Computed values

| Formula | Space group | Case | Theory | Remark | Energy relative to its best terrace site [eV] |
|---|---|---|---|---|---|
| Ir | Fm-3m | adsorbed atomic H on the (111) surface, unreconstructed, with the B step (close-packed, with a triangular microfacet), on the vicinal (332) surface with terraces 12.5 Å wide, one H per 8.1 Å of step, with H at the step, bonded to 1 Ir of the step's edge | DFT (PBEsol) | not checked against measurements | -0.04 |
| Cu | No. 225 | atomic iodine adsorbed on the (111) surface, stepped (557) surface, no reconstruction, close-packed A steps separated by 12.4 Å terraces, I adsorbed every 7.6 Å along the step in a threefold fcc site formed by 1 edge and 2 terrace Cu atoms | RPBE on rescaled PBEsol geometries | not checked against measurements | -0.10 |
| AlRu | No. 221 | atomic nitrogen adsorbed on the (110) surface, unreconstructed vicinal (5 4 -1) surface, steps along [1-11], 10.9 Å terraces, one N per 10.3 Å of step, N at the step bonded to 1 terrace, 1 step-edge and 1 step-foot Ru and 1 step-foot Al | r²SCAN+rVV10 on rescaled PBEsol geometries | not checked against measurements; run without spin, though a magnetic state may lie lower | -0.23 |
| AlNi | No. 221 | atomic carbon adsorbed on the (110) surface, unreconstructed stepped (5 4 -1) slab, [1-11]-oriented steps, terraces 10.5 Å wide, one C adatom every 9.9 Å along the step, bound at the step base to 1 Ni and 1 Al and on the terrace to 1 Ni and 1 Al | r²SCAN+rVV10 on rescaled PBEsol geometries | not checked against measurements | 0.25 |
| W | Im-3m | adsorbed atomic O on the (110) surface, unreconstructed, with the step along [1-11], on the vicinal (5 4 -1) surface with terraces 11.6 Å wide, one O per 8.2 Å of step, with O at the step, bonded to 2 W of the step's edge | RPBE on rescaled PBEsol geometries | not checked against measurements | -0.45 |
| TiN | No. 225 | atomic fluorine adsorbed on the (100) surface, unreconstructed vicinal (501) surface, steps along [010], terrace width 10.5 Å, one F per 8.4 Å of step length, F at a step site, bound to 1 step-edge and 1 step-foot Ti atoms | r²SCAN+rVV10 on rescaled PBEsol geometries | not checked against measurements | -0.95 |